crystal, symmetry, case, method, remark, result
RbAlS2, C2, "point defect V_Rb (q = 0), simulation box of 32 atoms", DFT-r2SCAN, -, largest spin moment on one atom 0.066 μB
BaCu2GaS4, I-42m, "(100) slab, 15.8 Å thick layer", DFT-HSE06, doubtful: the cell's symmetry or starting geometry may have kept it from a lower structure, work function 5.71 eV